{"compound": "1T-platinum diselenide", "system": "isolated sheet, 1L", "method": "rev-vdW-DF2", "electron affinity [eV]": 4.43}